Ta4Pt5Ge5 (space group P1); HSE; calculated largest gap near E_F 1.661 eV; calculated E_gap (HOMO-LUMO) 1.661 eV
β-thorium disilicide, neutral missing Th atom, 24-site supercell; r2SCAN+SOC (remark: doubtful); electronic density of states near the Fermi level (within about 0.4 eV) 0.564 states/eV per atom